DFT results

When Zn2GeS4 (space group I-42m, No. 121) is calculated with r2SCAN, the mean atoms-in-molecules (AIM) basin volume for Zn is 13.2 Å3, the mean atoms-in-molecules (AIM) basin volume for Ge is 12.8 Å3 and the mean atoms-in-molecules (AIM) basin volume for S is 27.4 Å3. When Bi3AgZr5 (space group P63/mcm, No. 193) is calculated with r2SCAN, the mean atoms-in-molecules (AIM) basin volume for Zr is 17.5 Å3, the mean atoms-in-molecules (AIM) basin volume for Ag is 22.6 Å3 and the mean atoms-in-molecules (AIM) basin volume for Bi is 31.0 Å3. We ran r2SCAN on CuNiBa2N (space group P4/mmm, No. 123) and found that its mean atoms-in-molecules (AIM) basin volume for Ba is 26.6 Å3, its mean atoms-in-molecules (AIM) basin volume for Ni is 19.3 Å3, its mean atoms-in-molecules (AIM) basin volume for Cu is 29.0 Å3 and its mean atoms-in-molecules (AIM) basin volume for N is 14.0 Å3. When AuCs4I2Br (space group P2/m, No. 10) is calculated with r2SCAN+rVV10, the mean atoms-in-molecules (AIM) basin volume for Cs is 41.5 Å3, the mean atoms-in-molecules (AIM) basin volume for Au is 52.5 Å3, the mean atoms-in-molecules (AIM) basin volume for I is 63.0 Å3 and the mean atoms-in-molecules (AIM) basin volume for Br is 49.2 Å3. We ran r2SCAN on Tl2TiCl2F4 (space group C2/m) and found that its mean atoms-in-molecules (AIM) basin volume for Tl is 29.1 Å3, its mean atoms-in-molecules (AIM) basin volume for Ti is 7.0 Å3, its mean atoms-in-molecules (AIM) basin volume for Cl is 28.1 Å3 and its mean atoms-in-molecules (AIM) basin volume for F is 15.6 Å3. When CaCuF4 (space group Pnc2) is calculated with r2SCAN+U, the mean atoms-in-molecules (AIM) basin volume for Ca is 11.4 Å3, the mean atoms-in-molecules (AIM) basin volume for Cu is 9.4 Å3 and the mean atoms-in-molecules (AIM) basin volume for F is 13.5 Å3. We ran r2SCAN on IrPtSi2 (space group Pmc21) and found that its mean atoms-in-molecules (AIM) basin volume for Ir is 19.7 Å3, its mean atoms-in-molecules (AIM) basin volume for Pt is 19.8 Å3 and its mean atoms-in-molecules (AIM) basin volume for Si is 9.6 Å3. We ran r2SCAN on In2ZnBa2 (space group C2/m, No. 12) and found that its mean atoms-in-molecules (AIM) basin volume for Ba is 32.2 Å3, its mean atoms-in-molecules (AIM) basin volume for Zn is 26.3 Å3 and its mean atoms-in-molecules (AIM) basin volume for In is 39.6 Å3. When Cu5Pd5Y2 (space group Pmmm, No. 47) is calculated with r2SCAN, the mean atoms-in-molecules (AIM) basin volume for Y is 15.9 Å3, the mean atoms-in-molecules (AIM) basin volume for Pd is 19.1 Å3 and the mean atoms-in-molecules (AIM) basin volume for Cu is 13.3 Å3. When RuMoTi2 (space group P4/mmm, No. 123) is calculated with r2SCAN, the mean atoms-in-molecules (AIM) basin volume for Ti is 9.8 Å3, the mean atoms-in-molecules (AIM) basin volume for Mo is 19.4 Å3 and the mean atoms-in-molecules (AIM) basin volume for Ru is 20.9 Å3. When C17H14S (space group P-1, No. 2) is calculated with r2SCAN+rVV10, the mean atoms-in-molecules (AIM) basin volume for C is 10.5 Å3, the mean atoms-in-molecules (AIM) basin volume for H is 6.6 Å3 and the mean atoms-in-molecules (AIM) basin volume for S is 27.3 Å3. We ran r2SCAN on Al3AuBa2 (space group Fmmm, No. 69) and found that its mean atoms-in-molecules (AIM) basin volume for Ba is 30.3 Å3, its mean atoms-in-molecules (AIM) basin volume for Au is 40.4 Å3 and its mean atoms-in-molecules (AIM) basin volume for Al is 27.2 Å3. We ran r2SCAN+U on CaNi2V2O18P4 (space group Pmc21, No. 26) and found that its mean atoms-in-molecules (AIM) basin volume for Ca is 12.9 Å3, its mean atoms-in-molecules (AIM) basin volume for Ni is 8.8 Å3, its mean atoms-in-molecules (AIM) basin volume for V is 6.3 Å3, its mean atoms-in-molecules (AIM) basin volume for P is 2.8 Å3 and its mean atoms-in-molecules (AIM) basin volume for O is 15.3 Å3. When MnY3Ca3Se8 (space group R-3m, No. 166) is calculated with r2SCAN+rVV10, the mean atoms-in-molecules (AIM) basin volume for Ca is 13.6 Å3, the mean atoms-in-molecules (AIM) basin volume for Y is 15.3 Å3, the mean atoms-in-molecules (AIM) basin volume for Mn is 13.1 Å3 and the mean atoms-in-molecules (AIM) basin volume for Se is 35.5 Å3. When CrRh2Zn (space group P4/mmm) is calculated with r2SCAN, the mean atoms-in-molecules (AIM) basin volume for Cr is 9.7 Å3, the mean atoms-in-molecules (AIM) basin volume for Rh is 16.7 Å3 and the mean atoms-in-molecules (AIM) basin volume for Zn is 10.7 Å3. We ran r2SCAN on W2Ta (space group Cmcm, No. 63) and found that its mean atoms-in-molecules (AIM) basin volume for Ta is 14.4 Å3 and its mean atoms-in-molecules (AIM) basin volume for W is 17.5 Å3. When PdCaGeO5 (space group C2/c, No. 15) is calculated with r2SCAN, the mean atoms-in-molecules (AIM) basin volume for Ca is 11.8 Å3, the mean atoms-in-molecules (AIM) basin volume for Pd is 10.9 Å3, the mean atoms-in-molecules (AIM) basin volume for Ge is 7.9 Å3 and the mean atoms-in-molecules (AIM) basin volume for O is 13.1 Å3. When BaGe2F6 (space group C2/c) is calculated with r2SCAN, the mean atoms-in-molecules (AIM) basin volume for Ba is 24.5 Å3, the mean atoms-in-molecules (AIM) basin volume for Ge is 22.4 Å3 and the mean atoms-in-molecules (AIM) basin volume for F is 15.0 Å3. When GaPt2La2 (space group C2/c, No. 15) is calculated with r2SCAN, the mean atoms-in-molecules (AIM) basin volume for La is 22.0 Å3, the mean atoms-in-molecules (AIM) basin volume for Pt is 25.0 Å3 and the mean atoms-in-molecules (AIM) basin volume for Ga is 20.2 Å3. We ran r2SCAN on ZnPd5Mn2 (space group Pbam, No. 55) and found that its mean atoms-in-molecules (AIM) basin volume for Mn is 10.9 Å3, its mean atoms-in-molecules (AIM) basin volume for Pd is 16.8 Å3 and its mean atoms-in-molecules (AIM) basin volume for Zn is 11.4 Å3. When Ba2ScMg2Bi4 (space group C2/m) is calculated with r2SCAN+rVV10, the mean atoms-in-molecules (AIM) basin volume for Ba is 29.6 Å3, the mean atoms-in-molecules (AIM) basin volume for Sc is 14.1 Å3, the mean atoms-in-molecules (AIM) basin volume for Mg is 7.8 Å3 and the mean atoms-in-molecules (AIM) basin volume for Bi is 50.6 Å3. When Ca2EuTaO6 (space group Pc) is calculated with r2SCAN, the mean atoms-in-molecules (AIM) basin volume for Ca is 11.6 Å3, the mean atoms-in-molecules (AIM) basin volume for Eu is 15.2 Å3, the mean atoms-in-molecules (AIM) basin volume for Ta is 8.9 Å3 and the mean atoms-in-molecules (AIM) basin volume for O is 14.2 Å3. When Li4RuTcO6 (space group C2) is calculated with r2SCAN, the mean atoms-in-molecules (AIM) basin volume for Li is 2.8 Å3, the mean atoms-in-molecules (AIM) basin volume for Ru is 10.7 Å3, the mean atoms-in-molecules (AIM) basin volume for Tc is 9.9 Å3 and the mean atoms-in-molecules (AIM) basin volume for O is 12.3 Å3. When UMg2Rb3S6 (space group C2/m, No. 12) is calculated with r2SCAN+rVV10, the mean atoms-in-molecules (AIM) basin volume for Rb is 26.2 Å3, the mean atoms-in-molecules (AIM) basin volume for Mg is 6.0 Å3, the mean atoms-in-molecules (AIM) basin volume for U is 18.3 Å3 and the mean atoms-in-molecules (AIM) basin volume for S is 31.6 Å3. When Ir3CaB2 (space group P6/mmm, No. 191) is calculated with r2SCAN, the mean atoms-in-molecules (AIM) basin volume for Ca is 12.0 Å3, the mean atoms-in-molecules (AIM) basin volume for Ir is 18.1 Å3 and the mean atoms-in-molecules (AIM) basin volume for B is 6.7 Å3. When 2-MnP4 (space group P-1) is calculated with r2SCAN, the mean atoms-in-molecules (AIM) basin volume for Mn is 10.0 Å3 and the mean atoms-in-molecules (AIM) basin volume for P is 15.6 Å3. We ran r2SCAN on Sn2Au5Ag5 (space group C2/m, No. 12) and found that its mean atoms-in-molecules (AIM) basin volume for Ag is 16.6 Å3, its mean atoms-in-molecules (AIM) basin volume for Au is 20.2 Å3 and its mean atoms-in-molecules (AIM) basin volume for Sn is 18.2 Å3. When SrMn3C4O12 (space group R32, No. 155) is calculated with r2SCAN+U, the mean atoms-in-molecules (AIM) basin volume for Sr is 16.6 Å3, the mean atoms-in-molecules (AIM) basin volume for Mn is 10.2 Å3, the mean atoms-in-molecules (AIM) basin volume for C is 3.1 Å3 and the mean atoms-in-molecules (AIM) basin volume for O is 14.0 Å3. When ZnMn8Nb3 (space group Cm, No. 8) is calculated with r2SCAN, the mean atoms-in-molecules (AIM) basin volume for Nb is 16.3 Å3, the mean atoms-in-molecules (AIM) basin volume for Mn is 13.7 Å3 and the mean atoms-in-molecules (AIM) basin volume for Zn is 14.8 Å3. When Tl3MoCl7 (space group Cm) is calculated with r2SCAN+U+rVV10, the mean atoms-in-molecules (AIM) basin volume for Tl is 31.6 Å3, the mean atoms-in-molecules (AIM) basin volume for Mo is 12.5 Å3 and the mean atoms-in-molecules (AIM) basin volume for Cl is 30.5 Å3. When C10H4Cl2N4S4 (space group P21/c, No. 14) is calculated with r2SCAN+rVV10, the mean atoms-in-molecules (AIM) basin volume for C is 8.9 Å3, the mean atoms-in-molecules (AIM) basin volume for H is 6.3 Å3, the mean atoms-in-molecules (AIM) basin volume for N is 15.1 Å3, the mean atoms-in-molecules (AIM) basin volume for S is 23.6 Å3 and the mean atoms-in-molecules (AIM) basin volume for Cl is 28.6 Å3. When CuEuSb (space group P63/mmc, No. 194) is calculated with r2SCAN, the mean atoms-in-molecules (AIM) basin volume for Eu is 21.1 Å3, the mean atoms-in-molecules (AIM) basin volume for Cu is 18.9 Å3 and the mean atoms-in-molecules (AIM) basin volume for Sb is 34.0 Å3.